{"compound": "MgGe(BO₃)₂", "space_group": "No. 13", "method": "DFT-HSE06", "calculated bandgap [eV]": 5.5}
{"compound": "TaMnCo₂Sb₂", "space_group": "No. 122", "method": "DFT-PBE", "calculated bandgap [eV]": 0.0}
{"compound": "LuMgPtIn", "space_group": "No. 216", "method": "DFT-r2SCAN", "calculated bandgap [eV]": 0.0}
{"compound": "AgAl₃Te₅", "space_group": "No. 1", "method": "DFT-HSE06", "calculated bandgap [eV]": 2.5}
{"compound": "Hf₃Ta₂Ge₃C", "space_group": "No. 12", "method": "DFT-r2SCAN", "calculated bandgap [eV]": 0.0}
{"compound": "scheelite-type LiBiF₄", "method": "r²SCAN+U", "calculated bandgap [eV]": 5.4}
{"compound": "LaScS₃", "space_group": "No. 62", "method": "r²SCANh", "calculated bandgap [eV]": 2.7}
{"compound": "BaTh₂Se₅", "space_group": "No. 140", "method": "HSE06+D3", "calculated bandgap [eV]": 1.1}
{"compound": "Fr2AgTaS4", "space_group": "Fddd", "method": "HSEsol", "calculated bandgap [eV]": 3.5}
{"compound": "CsCl-type TlI", "method": "DFT-HSE06", "calculated bandgap [eV]": 2.4, "lab value": "TlI (Cmcm): band gap = 2.79 eV"}
{"compound": "RbKNaSb", "space_group": "F-43m", "method": "HSEsol", "calculated bandgap [eV]": 1.4}
{"compound": "NaPS₂", "space_group": "No. 166", "method": "DFT-HSE06", "calculated bandgap [eV]": 1.4}
{"compound": "LiYBe2F8", "space_group": "I-4m2", "method": "DFT-HSE06", "calculated bandgap [eV]": 10.6}
{"compound": "RaBaBr₄", "space_group": "No. 141", "method": "DFT-HSE06", "calculated bandgap [eV]": 5.6}
{"compound": "Rb₂CoI₄", "space_group": "No. 227", "method": "r²SCAN+U", "calculated bandgap [eV]": 2.7}
{"compound": "1T-TiS2", "space_group": "P-3m1", "method": "DD-r²SCANH", "calculated bandgap [eV]": 0.4, "lab value": "band gap = 0.2 eV (approximate, degenerate semiconductor)"}